When an atomically thin sheet of MoSTe (strained +2% along both in-plane axes) is calculated with HSE06@PBE (remark: doubtful), the ionization potential is 4.5 eV. When a sheet of YInSe2Cl2 (on the lattice of YInTe2Cl2) is calculated with DFT-PBE (remark: doubtful), the ionization potential is 6.6 eV.